We ran HSE06 + SOC on holes in LiTaO2 in P6_3/mmc and found that its Seebeck coefficient at 300 K and a carrier concentration of 1e+18 cm⁻³ is 448 μV/K, its Seebeck coefficient at 300 K and a carrier concentration of 1e+19 cm⁻³ is 254 μV/K, its Seebeck coefficient at 300 K and a carrier concentration of 1e+20 cm⁻³ is 97 μV/K and its Seebeck coefficient at 300 K and a carrier concentration of 1e+21 cm⁻³ is 31 μV/K.
When free carriers (electrons) in ordered In0.5Al0.5N in Pmc2_1 is calculated with HSE06 + SOC, the Seebeck coefficient at 300 K and a carrier concentration of 1e+18 cm⁻³ is -300 μV/K, the Seebeck coefficient at 300 K and a carrier concentration of 1e+19 cm⁻³ is -126 μV/K and the Seebeck coefficient at 300 K and a carrier concentration of 1e+20 cm⁻³ is -33 μV/K.
When electrons in CsPO2F2 in Pnma is calculated with HSE06 + SOC, the Seebeck coefficient at 300 K and a carrier concentration of 1e+18 cm⁻³ is -405 μV/K, the Seebeck coefficient at 300 K and a carrier concentration of 1e+19 cm⁻³ is -214 μV/K and the Seebeck coefficient at 300 K and a carrier concentration of 1e+20 cm⁻³ is -70 μV/K.
We ran HSE06 + SOC on holes in Ba6BiP3 in P2_1/m and found that its Seebeck coefficient at 300 K and a carrier concentration of 1e+18 cm⁻³ is 493 μV/K, its Seebeck coefficient at 300 K and a carrier concentration of 1e+19 cm⁻³ is 298 μV/K, its Seebeck coefficient at 300 K and a carrier concentration of 1e+20 cm⁻³ is 123 μV/K and its Seebeck coefficient at 300 K and a carrier concentration of 1e+21 cm⁻³ is 6 μV/K.
We ran HSE06 + SOC on holes in CaIr2P2 in P3_221 and found that its Seebeck coefficient at 300 K and a carrier concentration of 1e+18 cm⁻³ is 603 μV/K, its Seebeck coefficient at 300 K and a carrier concentration of 1e+19 cm⁻³ is 406 μV/K, its Seebeck coefficient at 300 K and a carrier concentration of 1e+20 cm⁻³ is 224 μV/K and its Seebeck coefficient at 300 K and a carrier concentration of 1e+21 cm⁻³ is 78 μV/K.
When free carriers (electrons) in LaYO3 in Ibca is calculated with HSE06 + SOC, the Seebeck coefficient at 300 K and a carrier concentration of 1e+18 cm⁻³ is -416 μV/K, the Seebeck coefficient at 300 K and a carrier concentration of 1e+19 cm⁻³ is -225 μV/K, the Seebeck coefficient at 300 K and a carrier concentration of 1e+20 cm⁻³ is -79 μV/K and the Seebeck coefficient at 300 K and a carrier concentration of 1e+21 cm⁻³ is -11 μV/K.
We ran HSE06 + SOC on holes in BeZnSi2As4 in I-4 and found that its Seebeck coefficient at 300 K and a carrier concentration of 1e+18 cm⁻³ is 457 μV/K, its Seebeck coefficient at 300 K and a carrier concentration of 1e+19 cm⁻³ is 264 μV/K, its Seebeck coefficient at 300 K and a carrier concentration of 1e+20 cm⁻³ is 112 μV/K and its Seebeck coefficient at 300 K and a carrier concentration of 1e+21 cm⁻³ is 41 μV/K.
We ran r²SCAN + SOC on electrons in HfTi2Ni3PdAs4 in Pm (remark: The undoped crystal's own electrons and holes change the coefficient by 10 μV/K or more up to 10²¹ per cm³ at 300 K, up to 10²¹ at 600 K and up to 10²¹ at 900 K, and the second set's often at heavier doping and lower temperature too. Those values hang on the overlap, and on giving electrons and holes the same relaxation time. r2SCAN can close a real gap. HSE06 gives these bands no gap) and found that its Seebeck coefficient at 300 K and a carrier concentration of 1e+18 cm⁻³ is -14 μV/K, its Seebeck coefficient at 300 K and a carrier concentration of 1e+19 cm⁻³ is -16 μV/K, its Seebeck coefficient at 300 K and a carrier concentration of 1e+20 cm⁻³ is -26 μV/K and its Seebeck coefficient at 300 K and a carrier concentration of 1e+21 cm⁻³ is -65 μV/K.
When holes in Ca(SCN)2·2H2O in Pnma is calculated with r²SCAN + SOC, the Seebeck coefficient at 300 K and a carrier concentration of 1e+18 cm⁻³ is 711 μV/K, the Seebeck coefficient at 300 K and a carrier concentration of 1e+19 cm⁻³ is 512 μV/K, the Seebeck coefficient at 300 K and a carrier concentration of 1e+20 cm⁻³ is 314 μV/K and the Seebeck coefficient at 300 K and a carrier concentration of 1e+21 cm⁻³ is 122 μV/K.
We ran HSE06 + SOC on free carriers (electrons) in NaScS2 in R-3m and found that its Seebeck coefficient at 300 K and a carrier concentration of 1e+18 cm⁻³ is -565 μV/K, its Seebeck coefficient at 300 K and a carrier concentration of 1e+19 cm⁻³ is -368 μV/K, its Seebeck coefficient at 300 K and a carrier concentration of 1e+20 cm⁻³ is -182 μV/K and its Seebeck coefficient at 300 K and a carrier concentration of 1e+21 cm⁻³ is -54 μV/K.
When holes in Ba2TiSe4 in P2_1/m is calculated with HSE06 + SOC, the Seebeck coefficient at 300 K and a carrier concentration of 1e+18 cm⁻³ is 622 μV/K, the Seebeck coefficient at 300 K and a carrier concentration of 1e+19 cm⁻³ is 424 μV/K, the Seebeck coefficient at 300 K and a carrier concentration of 1e+20 cm⁻³ is 232 μV/K and the Seebeck coefficient at 300 K and a carrier concentration of 1e+21 cm⁻³ is 58 μV/K.
When holes in HgGaSbTe in R3m is calculated with HSE06 + SOC, the Seebeck coefficient at 300 K and a carrier concentration of 1e+18 cm⁻³ is 125 μV/K, the Seebeck coefficient at 300 K and a carrier concentration of 1e+19 cm⁻³ is 127 μV/K and the Seebeck coefficient at 300 K and a carrier concentration of 1e+20 cm⁻³ is 62 μV/K.